First-principles data

Crystal  System  Method  Remark  Result
pristine Cu(111)  reaction C4H7O2* + H2O → nPrCOOH + OH* at a full inhibitor layer of butanoic acid (bound by nPrCOOH → C4H7O2* + ½ H2; 6.1 per nm²), 1.48 nm² supercell, gas pressure 10 Pa  transition-state theory on optB88-vdW//r2SCAN+rVV10  r2SCAN+rVV10 missed its lab check on layers' densities and losses; may be too slow, as its settled product isn't used  Arrhenius activation energy of desorption of the gaseous product (250 °C) 0.94 eV; log10 of the rate constant of desorption of the gaseous product in s⁻¹ (250 °C) 8.6
wurtzite CoO(0001) with 5.7 bridging OH per nm² (a model of cobalt's native oxide)  reaction O-H* + RuCpEt(CO)2 → O-RuEt(CO)2* + CpH (RuCpEt(CO)2 = dicarbonyl(cyclopentadienyl)(ethyl)ruthenium), 1.40 nm² cell  r2SCAN+rVV10  -  length of the new Ru-O bond in the product 2.06 Å
amorphous HfO<sub>2</sub> with 6.7 OH/nm²  reaction [C4H9S]* + Y(MeCp)3 → MeCp* + [C4H9S]Y(MeCp)2 (Y(MeCp)3 = tris(methylcyclopentadienyl)yttrium) at a full inhibitor layer of butanethiol (bound by BuSH + OH* → C4H9S* + H2O; 3.3 per nm²), A = 1.19 nm² per cell  ωB97M-V//r2SCAN+rVV10  not checked against measurements; crowded by its periodic images; from a constrained structure, not a true saddle; one patch of a glass that a learned potential made  activation barrier (from the adsorbed state) 1.21 eV
pristine Ru(0001)  reaction Hf(NMe2)4 → C8H23HfN4* + H* (by C-H scission; Hf(NMe2)4 = tetrakis(dimethylamido)hafnium) at a full inhibitor layer of 1-octanethiol (bound by OctSH → C8H17S* + ½ H2; 5.7 per nm²), 1.57 nm² supercell, gas pressure 10 Pa  transition-state theory on r2SCAN+rVV10  not checked against measurements; a structure isn't fully relaxed; from a constrained structure, not a true saddle; the final products' energy is unknown; the inhibitors move aside, over an unknown barrier; with estimated vibrations  log10 of the net rate per site in s⁻¹, ignoring competing reactions (150 °C) -63.2; log10 of the net rate per site in s⁻¹, ignoring competing reactions (250 °C) -52.4; log10 of the net rate per site in s⁻¹, ignoring competing reactions (350 °C) -45.0